| Compound | Space group | System | Theory | Remark | Result | observed |
|---|---|---|---|---|---|---|
| GaN–AlN alloy (25% AlN) doped with Mg to 10^16 cm⁻³, grown at 1050 °C, anion share 1 and a hydrogen partial pressure of 10^0 bar, with a post-growth anneal at 950 °C | - | - | VASP (PBEsol with hybrid band edges) | hydrogen from H2 or its compound with the anion, whichever gives it the lower chemical potential | acceptor ionization energy 0.702 eV | - |
| magnesium tellurite | #62 | - | HSE06 hybrid DFT | - | theoretical minimum direct band gap 4.75 eV | - |
| 3R-tantalum diselenide | - | - | r2SCAN+rVV10 | - | ρ_calc 8.39 g/cm³; density of states at the Fermi energy 0.47 per eV per atom | density = 8.6 g/cm³ (3R) |
| LiLa2VO6(0001) | #148 | - | r2SCAN meta-GGA | - | valence band maximum below the vacuum level 4.85 eV | - |
| SiC: 4H-SiC with 2 C and 1 O added, and 1 Si removed, in charge state −1, structure c80c43 | - | - | Our DFT code (PBEsol) | - | energy relative to the starting structure -15.18 eV | - |
| indium oxyhydroxide | #31 | - | r2SCAN, of the electrons alone, at long wavelengths | - | refraction index 1.962; Δn 0.017 | - |
| Th2N2SeBr(100) | #64 | - | r2SCAN meta-GGA | - | semilocal ionisation potential IP = E_vac − EV 4.79 eV; semilocal EA 4.00 eV | - |
| Be4TeO7 | #216 | - | r2SCAN meta-GGA | - | formation enthalpy -2.36 eV atom⁻¹ | - |
| BiSb3Se6 | #26 | H interstitial | the study of a defect in HSE06 (on r2SCAN+rVV10's structures) | - | HSE06 donor ionization energy 0.39 eV; defect acceptor charge transition level (CTL) relative to EV from the HSE06 hybrid functional 1.00 eV; deepest defect transition level measured from the nearer of the VBM and CBM (HSE06) 0.39 eV | - |
| K4GeSe4 | #218 | - | HSE06 hybrid DFT | - | theoretical minimum direct band gap 3.23 eV | - |
| PrRu2P2 | #139 | - | r2SCAN meta-GGA | 4f moments left out | net magnetization 0.00 μB/atom | - |
| Sc6Pt8F3 | #221 | - | r2SCAN+rVV10 | - | ρ_calc 4.29 g/cm³; cohesive energy Ec 5.37 eV atom⁻¹; density of states at the Fermi energy 0.84 per eV per atom | - |
| full-Heusler ScNi2Sn | - | - | r2SCAN meta-GGA | - | ρ_calc 7.80 g/cm³; ΔE vs. competing phases -21 meV/atom; cohesive energy Ec 4.68 eV atom⁻¹; density of states at the Fermi energy 0.57 per eV per atom | - |
| TiNbSe4 | #8 | - | r2SCAN+rVV10 | the magnetic order is undecided | net magnetization 0.17 μB/atom | - |
| InP: InP with 3 P removed, in charge state +1, structure 301f6f | - | - | Our DFT code (PBEsol) | - | energy relative to the starting structure -0.28 eV | - |
| Na2Ba2UO2S4 | #2 | - | r2SCAN meta-GGA | - | net magnetization 0.00 μB/atom | - |
| CsZr2Ga2Te2(001) | #139 | - | r2SCAN+rVV10 | - | surface energy σ 0.36 J/m2 | - |
| Ni3GaBi2(0001) | #166 | NSP calculation | r2SCAN meta-GGA | - | vacuum work function 4.03 eV | - |
| RhF2 | #14 | - | r2SCAN meta-GGA | - | maximum atomic magnetic moment μ_max 0.71 μB; saturation magnetisation μ_0M_s 0.00 T; energy of the lowest non-ferromagnetic order relative to the ferromagnetic state -9.1 meV per magnetic atom | - |
| CeFeGe3 | I4mm | (001) surface | RPBE | - | E_ads(H) from RPBE -0.15 eV | - |
| WSe2:Ta ([Ta] = 10^19.7 cm⁻³, growth temperature 1100 °C, anion share 0.3) | - | - | HSE06 with charged-cell correction | - | acceptor ionization energy 0.151 eV | - |
| DyMo2Ga4 | I4/mmm | - | r2SCAN meta-GGA | 4f moments left out | net magnetization 0.00 μB/atom | - |
| La2MgTe4 | #227 | - | r2SCAN meta-GGA | - | ρ_calc 4.92 g/cm³; ΔE vs. competing phases 79 meV/atom; cohesive energy Ec 4.23 eV atom⁻¹ | - |
| PrNiAs2 | P21/m | - | DFT (PBEsol) | 4f moments left out | net magnetization 0.00 μB/atom | - |
| Ga2SbAs | #122 | - | HSE06 hybrid DFT | - | theoretical VBM–CBM gap 1.07 eV | GaAs0.5Sb0.5 (alloy, F-43m): band gap = 0.81 eV |
| Cu3Al2Se4Br(001) | #119 | - | r2SCAN+rVV10 | - | semilocal ionisation potential IP = E_vac − EV 4.88 eV; semilocal EA 3.72 eV | - |
| RbTa3SnSb4 | P6/mmm | (0001) surface | r2SCAN+rVV10 | - | surface energy σ 0.22 J/m2 | - |
| PaIr3(111) | #221 | - | r2SCAN meta-GGA | - | vacuum work function 4.35 eV | - |
| Mg3V5B12 | #25 | - | r2SCAN meta-GGA | - | net magnetization 0.00 μB/atom | - |
| ReAl12(310) | #204 | - | r2SCAN meta-GGA | - | surface energy σ 1.32 J/m2 | - |
| HfO2: polar orthorhombic HfO2 with 1 La, 1 O and 1 Ta added, and 2 Hf removed, in charge state −2, structure 44eacb | - | - | Our DFT code (PBEsol) | - | energy relative to the starting structure 0.10 eV | - |
| GaN: the GaN(10−10) surface with 1 O and 3 H added, structure 31aa20 | - | - | Our DFT code (PBEsol) | - | energy relative to the starting structure -0.52 eV | - |